crystal & functional & shortest adatom–W bond length at the global-minimum site [Å] & adatom height at the lowest-energy site, relative to the outermost atom of the clean surface [Å] & Bader charge at the most stable site [e] & abs(m$_{s}$) of the adatom from Hirshfeld partitioning, lowest-energy adsorption site [Bohr magnetons] \\
\hline
single Au atom adsorbed on W(110) at a biaxial strain of −1.5% & r²SCAN+rVV10 & 2.67 & 2.12 & -0.53 & 0.00 \\